First-principles data

## a shorted capacitor of wurtzite Al0.67Sc0.33N (0001) between Ti-ended TiN(111) electrodes, 8 cation planes thick, ordered alloy with zigzag chains of the rarer cation, rock-salt TiN strained to fit the film, abrupt single-domain model, polarized from bottom to top, with one added H atom in the bottom electrode, one per 55 Å², neutral cell
RPBE on r²SCAN+rVV10 geometries results
remark: not checked against measurements; the electrode is strained by up to 5.6%
hydrogen insertion energy referenced to H2 at 0 K, uncorrected: 2.70 eV